[MS-PBEl] half-Heusler CoVSb, at a pressure of 2.5 GPa: volume = 15.9 Å³/atom
[SevenNet-l3i5 (machine-learned potential)] Ba2CaRuSe6 (I4/m): volume = 28.4 Å³/atom
[r²SCAN] SnHgF6 (R-3): volume = 15.2 Å³/atom
[Tersoff (force field)] zinc-blende SiGe (F-43m), at 4.5 GPa: volume = 20.3 Å³/atom
[PBEsol] AuRhO2 (P63/mmc): volume = 12.5 Å³/atom
[r²SCAN] Co3CrTa2 (R-3m) (remark: doubtful: the cells may be in different spin or electronic states, so their differences needn't come from the stated change): volume = 12.6 Å³/atom
[PBEsol] SrRbSb (P4/nmm): volume = 44.4 Å³/atom
[r²SCAN+SOC] AuPd4 (I4/mmm): volume = 15.5 Å³/atom